First-principles data

r²SCAN predicts that the (1 0 -1) facet of TaNb$_{11}$Si$_{11}$B in Cm has a surface formation energy of 1.80 J m⁻².
GGA-PBEsol gives lanthanum cerium nitride (La$_{6}$Ce$_{3}$N$_{10}$) in C2/m a bulk modulus B of 117 GPa.
r²SCAN predicts that thallium gallium oxide (TlGaO$_{3}$) in P6$_{3}$/mmc (remark: no self-trapped carrier was found) has an electron self-trapping energy of 0.00 eV.
optB86b-vdW predicts that sodium niobium fluoride (NaNbF$_{6}$) in R-3 has a density ρ of 3.29 g cm⁻³ and an energy above the convex hull of competing phases of 42 meV/atom.